formula, space group, theory, result
CuAgRb2Br4Cl2, "I4/mmm, No. 139", r2SCAN+U+rVV10, interband ε2 (0.5 eV) 32; interband ε2 (0.75 eV) 16; interband ε2 (1 eV) 6.9; interband ε2 (1.25 eV) 7.3; interband ε2 (1.5 eV) 3.9; interband ε2 (2 eV) 1.9
NiV2N2H6O6, "Pnma, No. 62", r2SCAN+U shifted to the HSE06 gap, refractive index at long wavelengths 1.89; electronic permittivity 3.59; refractive index at 589 nm 1.96; birefringence at long wavelengths 0.196; birefringence at 589 nm 0.216; Abbe number 17